Calculated properties

WCl4 (space group C2/m) by PBE0 -> ΔEf -0.9 eV/atom; vs measured: formation enthalpy = -106 kcal/mol, or -0.919 eV/atom (298 K)